Calculated properties

RuAg2Zn5 [C2/m]
functional: HSE06
remark: doubtful
DOS within ~0.4 eV of EF: 0.274 states/eV per atom

SrSnO3 [Imma], Y replacing Sr, 1 out of 6
functional: PBEsol
energy of substitution: -0.61 eV

K2RbTlCd2Si2S8 [P222]
functional: WC
remark: doubtful: it includes the strain energy of another functional's geometry
ΔH_mix relative to KTlCdSiS4 (I222) and KRbCdSiS4 (I222): 1.259 meV/atom

MgPd2As [Pnma]
functional: PET-MAD-S 1.6 (machine-learned potential)
heat of formation: -0.61 eV per atom

La3IrPd2Sn3 [P-62m]
functional: r2SCAN-L
DOS within ~0.4 eV of EF: 0.465 states/eV per atom

Ca2Pd3Zn [R-3m], Zr replacing Ca, 1 out of 8
functional: r²SCAN
DOS within ~0.4 eV of EF: 0.438 states/eV per atom

LaZnSbO [R-3m]
functional: HSE06
computed largest eigenvalue gap in the neighborhood of the Fermi level: 0.888 eV
computed HOMO-LUMO energy gap ΔEHL: 0.888 eV

zeta′-Ag2Ga
functional: HSE06
volume per atom: 17.1 Å³ per atom

Pt3Pd3GeSi2 [P3]
functional: PBEsol
DOS within ~0.4 eV of EF: 0.213 states/eV per atom

LiTlSSe [C2], Te replacing S, 1 out of 10
functional: DD-RSH-CAM
computed largest eigenvalue gap in the neighborhood of the Fermi level: 2.043 eV
computed HOMO-LUMO energy gap ΔEHL: 2.043 eV

(100)-oriented In3Ga2As2Sb3 surface [I-4m2], 6.6 Å thick layer
functional: SOGGA
remark: doubtful
work function: 4.48 eV

(11-20)-oriented B2PSb surface [R3m], 6.9 Å thick layer
functional: HLE16
VBM depth below vacuum: 6.26 eV